Calculated properties

r2SCAN meta-GGA run on La2ScSn2 (Immm) finished: λe-ph = 0.252, electronic mean free path at T = 300 K = 4.852 nm